compound; symmetry; case; method; remark; result
clean amorphous InGaZnO4 surface; -; "Si atom (in Cl5Si2; bonded to 3 Cl and Si) of reacted Si2Cl6 (split into Cl5Si2 (on O and Zn) and Cl (on Ga)), adsorbed at an areal density of 0.86/nm²"; r2SCAN on r2SCAN+rVV10 geometries; "one small patch, and a learned potential made the glass; other products may be lower"; "Bader charge of Si (ground state) 1.87 e; Bader charge of Si (with the core hole, counting its charge) 1.34 e; adsorbate's gain of Bader electrons with the core hole (which overstates the charge transfer) 0.16"
SF4⁺ + Cl + 2e⁻ channel in electron ionization of gaseous SF4Cl; -; -; B2GP-PLYP-D3(BJ)//ωB97X-D3(BJ); not checked against measurements; thermochemical threshold energy at 0 K 11.86 eV
clean (110) facet of W; -; "reaction MoCp2H2 → MoH(C5H5)2* + H* (MoCp2H2 = bis(cyclopentadienyl)dihydridomolybdenum) at a full inhibitor layer of aniline (bound by aniline → C6H6N* + ½ H2; 2.0 per nm²), less one molecule per cell,, 1.48 nm² supercell"; rev-vdW-DF2//r2SCAN+rVV10; "not checked against measurements; an unconfirmed saddle"; "transition-state energy (relative to the separated reactants) -4.11 eV; activation barrier (from the adsorbed state) 0.04 eV; shift of the transition-state energy by the inhibitor (inhibited less uninhibited surface, each at its best site) 0.36 eV"
AlMe3 adsorbed on bare Ge(100), with buckled dimers (p(2×2)); -; associative (non-dissociative) adsorption at 0.78 nm⁻²; ωB97M-V//r2SCAN+rVV10; "the same calculation in r2SCAN+rVV10 missed its lab check; at best metastable, as a reacted form is lower in r2SCAN+rVV10"; adsorption energy (against half a free Al2Me6 molecule) -0.27 eV
silicon carbide; No. 186; polytype 4H, tensile axis [2-1-13], other σij = 0; r²SCAN; -; "strain energy (at 1% tensile strain) 1.6 meV/atom; strain energy (at 2.5% tensile strain) 10.1 meV/atom; strain energy (at 5% tensile strain) 38.8 meV/atom; strain energy (at 7.5% tensile strain) 83.7 meV/atom; strain energy (at 10% tensile strain) 141.8 meV/atom; strain energy (at 12.5% tensile strain) 210.4 meV/atom"
amorphous Si3N4 with 4.3×10¹⁴ cm⁻² NH2 and 4.3×10¹⁴ cm⁻² NH; -; "reaction C5HF6O2* + H* → Hhfac at a full inhibitor layer of hexafluoroacetylacetone (enol) (bound by Hhfac + NH2* → C5HO2F6* + NH3; 1.7 per nm²), 1.16 nm² supercell"; transition-state theory on HSE06-D3(BJ)//r2SCAN+rVV10; "r2SCAN+rVV10 missed its lab check on layers' densities and losses; its edge-sharing tetrahedra may be unusually reactive; one patch of a glass that a learned potential made; the slab has a lower form"; "Arrhenius activation energy of the forward reaction (250 °C) 3.81 eV; log10 of the rate constant of the forward reaction in s⁻¹ (250 °C) -23.4; log10 of the reverse rate constant in s⁻¹ (250 °C) 8.6; Arrhenius activation energy of desorption of the gaseous product (250 °C) 0.58 eV; log10 of the rate constant of desorption of the gaseous product in s⁻¹ (250 °C) 12.0"
(110) MgO/BeO superlattice in the rock-salt structure; -; 5/1 cation-plane sequence, zero-stress Pm cell; r2SCAN+rVV10; not checked against measurements; "effective coordination number of Be 3; largest displacement of Be from its ideal site 0.88 Å; largest displacement of O from its ideal site 0.26 Å"
N2 adsorbed on amorphous HfO2 with 6.7 OH per nm²; -; coverage 0.84 per nm², intact; r2SCAN+rVV10; one small patch, and a learned potential made the glass; "shortest bond from adsorbate N to surface Hf 2.72 Å; largest change in N-N bond length on adsorption 0.000 Å"
F-terminated α-Al2O3(0001) (10.2 F/nm²); -; reaction Al* + 3 F* + 3 HNMe2(g) → Al vacancy + Al(NMe2)3(g) + 3 HF(g) at a top Al atom (originally bonded to 3 F and 3 O), after surface restructuring, in a cell of 1.37 nm²; HSE06-D3(BJ)//r2SCAN+rVV10; "r2SCAN+rVV10 missed its lab check on which materials etch; the starting site has a lower form; the surface has many rebuilt forms, and lower ones may exist"; overall reaction energy per atom removed 7.52 eV
gas-phase reaction TiCl3(OtBu) → TiCl2(OtBu) + Cl; -; -; a collision-limit estimate on ωB97M(2)//PBE0-D3(BJ); not checked against measurements; "log10 of an upper bound on the high-pressure rate constant in s⁻¹ (200 °C) -26.1; log10 of an upper bound on the high-pressure rate constant in s⁻¹ (300 °C) -18.5; log10 of an upper bound on the high-pressure rate constant in s⁻¹ (400 °C) -13.1"
Si–O bond cleavage in SiH2(OSiH3)–OSiH3 (HSQ cluster model) by HF2⁻ in aqueous solution; -; explicit solvation by 3 further H2O, 1 mol dm⁻³ etchant, by an associative mechanism; ωB97M-V/SMD//B3LYP-D4; this method missed its lab check; "electronic energy of the reactant complex relative to the separated reactants -22.6 kJ/mol; electronic energy of the first transition state relative to the separated reactants (Si-F forms) -18.7 kJ/mol; electronic energy of the intermediate relative to the separated reactants (adduct) -40.6 kJ/mol; electronic energy of the second transition state relative to the separated reactants (Si-O breaks and H transfer) -28.7 kJ/mol; electronic energy of the product complex relative to the separated reactants -70.0 kJ/mol"
NaHg; No. 63; r2SCAN-relaxed structure, c < a < b; r2SCAN + Boltzmann transport with a constant mean free path; "this method missed its lab check; so anisotropic that a polycrystal's value can lie far from the mean"; "ordinary weak-field Hall coefficient at 295 K (negative if electron-like) (field along a) -3.79 ×10⁻¹⁰ m³/C; ordinary weak-field Hall coefficient at 295 K (negative if electron-like) (field along b) -2.89 ×10⁻¹⁰ m³/C; ordinary weak-field Hall coefficient at 295 K (negative if electron-like) (field along c) -4.01 ×10⁻¹⁰ m³/C; ordinary weak-field Hall coefficient at 295 K (negative if electron-like) (averaged over directions) -3.56 ×10⁻¹⁰ m³/C"
amorphous In-Zn oxide (In:Zn = 1:2); -; "Zn atom (bonded to 4 O; to 5 O without the defect; 3.31 Å from the defect) at an O vacancy holding one H (charge -1; as H on metal; the missing O was bonded to 2 In and 2 Zn; nearest metals Zn at 1.9 Å, Zn at 2.0 Å, In at 2.2 Å, In at 2.4 Å and Zn at 3.3 Å)"; LAK on r2SCAN geometries; "such values missed their lab check; a learned potential made the glass; it may ionize in a larger cell; metals trap two of the electrons, and in HSE06 such forms are almost never as stable as charge +1"; quadrupole coupling C_Q of ⁶⁷Zn -17.6 MHz
O on N's site in a stack of amorphous Al2O3 between TiN(001) electrodes with 5.2 more O per nm²; -; in the electrode's outer plane at interface 1, at a site bonded to 5 Ti, 8.6×10¹³ per cm²; HSE06; "one site in one model; only its sign was checked against measurements"; shift of the electron barrier (positive if the effective work function rises) -0.07 eV
splitting of a free MoHCl4 molecule into neutral MoCl4 and H fragments; -; -; ωB97M-V//ωB97X-D3(BJ); not checked against measurements; bond dissociation energy at 0 K 1.24 eV
S + Cl dissociation channel of the isolated SCl molecule; -; -; B2GP-PLYP-D3(BJ)//ωB97X-D3(BJ); not checked against measurements; bond dissociation energy at 0 K 2.79 eV
formation of [In(C2H3O3)(H2O)4]²⁺ and 2 H2O from [In(H2O)6]³⁺ and C2H3O3⁻ in aqueous solution; -; ligand, in any protonation state: glycolate; r2SCAN-D4/SMD//B3LYP-D4 with 12 explicit outer waters; "the same calculation in ωB97M-V/SMD missed its lab check; the method's mean absolute error on like measurements is 1.9 log units"; log10 of the binding constant at 25 °C 4.7
monoclinic (P21/c) ZrO2 with Sc on 6.25% of the cation sites and Mo on 3.12% of the cation sites; -; stress-free, one quasi-random Zr29Sc2MoO64 cell; r2SCAN+rVV10; -; "effective coordination number of O 3.4; mean bond length of O 2.131 Å"
H:Si0.5Ge0.5(100)-(2×1) with both atoms of every dimer singly H-terminated; -; "N atom (in C6H18HfN3; bonded to 2 C and Hf; one of 3 alike) of the adsorbed product of the step Si-H* + Hf(NMe2)4 → Si-Hf(NMe2)3* + HNMe2, adsorbed at an areal density of 0.82/nm²"; r2SCAN ΔSCF on r2SCAN+rVV10 geometries; "its lab check passed, but had no case like this; one random arrangement of the alloy; the product may have lower forms"; core-level N 1s binding energy (from the vacuum level of the adsorbate-free surface, calibrated to one measured line) 402.84 eV
reaction Zn(C2H5)(hfac)* → Zn(hfac)* + C2H5* on Ru(0001); -; hfac: hexafluoroacetylacetonate; harmonic transition-state theory on RPBE//rev-vdW-DF2; no saddle, as the path falls straight to the products; "log10 of the forward rate constant in s⁻¹ (200 °C) 6.3; log10 of the forward rate constant in s⁻¹ (300 °C) 7.2; log10 of the forward rate constant in s⁻¹ (400 °C) 7.8; log10 of the backward rate constant in s⁻¹ (300 °C, per site at unit coverages) 6.9; log10 of the reaction probability per collision from the gas (300 °C) -11.5"
the gas-phase dissociative ionization e⁻ + GaF2Br → GaF2⁺ + Br + 2 e⁻; -; -; ωB97M-V//ωB97X-D3(BJ); not checked against measurements; thermochemical threshold energy at 0 K 12.72 eV
SiOCH(CH2N(CH3)2)(CH3) adsorbed on Ni/Si-terminated NiSi(010) (axes b < a < c); -; -; rev-vdW-DF2; this method missed its lab check; formation energy (against CH4(g), NH3(g), H2O(g), SiH4(g) and H2(g)) 2.11 eV
single Au atom on unsupported 1H-phase MoTe2 monolayer with one Mo atom removed; -; relaxed adsorption geometry; r2SCAN+rVV10; this method missed its lab check; distance from the sheet's mid-plane 3.77 Å
gas-phase ion-pair formation e⁻ + LaCp → La⁺ + Cp⁻ + e⁻; -; -; B2GP-PLYP-D3(BJ)//ωB97X-D3(BJ); "not checked against measurements; a ground state's spin is unsure; an atom's spin-orbit lowering may be too small"; thermochemical threshold energy at 0 K 8.04 eV